With LDA, we obtain for Al2GaSbAs2 [P1] a hole effective mass (harmonic mean over directions) of 0.183 m_0 and a ΔH_mix relative to Al2GaSb3 (R3) and Al2GaAs3 (R3) of 14.38 meV atom⁻¹.
With r2SCAN+D4, we obtain for BaSrB2O5 [P1, no. 1] (remark: doubtful) a hole effective mass (harmonic mean over directions) of 3.854 m_0.
With optPBE-vdW, we obtain for Cs6OTeS [P3m1, no. 156] (remark: doubtful) a hole effective mass (harmonic mean over directions) of 1.687 m_0.
Calculations on CdMg4Se4Te [Imm2, no. 44] with r²SCAN yield a hole effective mass (harmonic mean over directions) of 0.623 m_0.